Calculated properties

* Ir5Rh4 (001) surface [I4/mmm, tetragonal], 5.7 Å film: r2SCAN WF 5.2 eV
* Ni5GaSe2 [I4/mmm, tetragonal], 2D sheet, 1 layer: rVV10 WF 4.9 eV
* CaPt4Ge2 (001) surface [P4_2/mnm, tetragonal], 5.9 Å film: r2SCAN+SOC WF 4.4 eV
* CoTi2Ge2 (100) surface [P4/mbm, tetragonal], 12.1 Å film: LDA WF 3.9 eV